α-cristobalite SiO$_2$(101) with a single-silanol surface concentration of 4.9 × 10¹⁴ cm⁻², reaction O-H* + SnBr4 → O-SnBr3* + HBr (first ligand exchange), 1.63 nm² cell by transition-state theory on HSE06-D3(BJ)//r2SCAN+rVV10 (remark: r2SCAN+rVV10 missed its lab check on barriers; the products lie above the transition state) => log10 of the rate of crossing the barrier in s⁻¹ (from the gas at 1 Torr, per free site, 100 °C) -3.0, log10 of the rate of crossing the barrier in s⁻¹ (from the gas at 1 Torr, per free site, 200 °C) -2.6, log10 of the rate of crossing the barrier in s⁻¹ (from the gas at 1 Torr, per free site, 300 °C) -2.4, log10 of the rate of crossing the barrier in s⁻¹ (from the gas at 1 Torr, per free site, 400 °C) -2.2, log10 of the rate constant of crossing the barrier in s⁻¹ (from the adsorbed state, 100 °C) 1.1, log10 of the rate constant of crossing the barrier in s⁻¹ (from the adsorbed state, 200 °C) 3.3